Within r²SCAN, hexagonal Ta3B2P [P63/mmc] is found to have a volume of 13.3 Å³ per atom. Within r²SCAN, V6AuGa [Pm-3] is found to have a reflectance (450 nm) of 57 %, a reflectance (550 nm) of 60 %, a reflectance (633 nm) of 59 % and a reflectance (650 nm) of 59 %. T′-La4Ni3O8 was studied in HSE, where its calculated least direct gap equals 1.75 eV. monoclinic PaVO4F [C2/m] was studied in r²SCAN, where its mean spins with what they induce (V) equals 1 μB. monoclinic Cr2VTe4 [Cm] was studied in r²SCAN, where its mean Bader charge (Cr) equals 0.98 e, its mean Bader charge (V) equals 1.11 e and its mean Bader charge (Te) equals -0.77 e. Within r²SCAN, tetragonal CaAg5In [I-4m2] is found to have a nearest neighbours (Ag–In) of 2.75 Å, a nearest neighbours (Ag–Ag) of 2.78 Å and a nearest neighbours (Ca–Ag) of 3.10 Å. Sc3Co2Cu [P4/mmm] was studied in r²SCAN, where its reflectance (450 nm) equals 45 %, its reflectance (550 nm) equals 43 %, its reflectance (633 nm) equals 44 % and its reflectance (650 nm) equals 44 %. Within r²SCAN+U, monoclinic Na2Cr(AsO4)(CO3) [P21/m] is found to have a hole mass (along b) of 18 m_e and a hole mass (at 5° from a) of 29 m_e. Tl2PtU3O12 [R-3m] was studied in r²SCAN, where its volume equals 18.0 Å³ per atom. Ca2(O2)F5 [Cmmm] was studied in HSE, where its calculated band gap equals 1.27 eV. Within r²SCAN+rVV10, cubic Cs4TlCa3Br12 [Im-3m] is found to have a band centre from the valence band top (filled shells, Br 4p) of -2.31 eV. Within r²SCAN, orthorhombic Sc3Au4Zn2 [Amm2] is found to have a plasma frequency of 3.40 eV, a rms Fermi velocity of 3.41 ×10⁵ m/s, a resistivity times mean free path of 16.6 ×10⁻¹⁶ Ω m², a lowest plasma frequency of 2.67 eV, a highest plasma frequency of 4.10 eV and a resistivity times mean free path along best axis of 10.6 ×10⁻¹⁶ Ω m².